Simulation summary

an O vacancy with added H near the interface of amorphous Al2O3 on amorphous SiO2, 1.2 Å into the amorphous Al2O3 from interface 2 | hybrid DFT (HSE06) (remark: one site in one model; a lower structure may be missing; the passivant doesn't stay bonded at the defect; includes a wider rearrangement of the stack; an unsure charge correction; not checked against measurements) | binding energy relative to interstitial H 4.3 Å into amorphous SiO₂, bound positive, Fermi level at the amorphous Al₂O₃ valence band edge -0.36 eV